Simulation summary

Q: What does r2SCAN on r2SCAN+rVV10 geometries give for a surface Ir atom (bonded to 9 Ir, and to O of the adsorbate; 1.2 Å below the adsorbate-free surface's top heavy atom) beside intact adsorbed O2 on Ir(111), with a quarter layer of O in fcc hollows (2×2) (coverage 0.98 per nm²)?
A: The Bader charge of Ir (ground state) is 0.22 e and the Bader charge of Ir (with the core hole, counting its charge) is 0.05 e.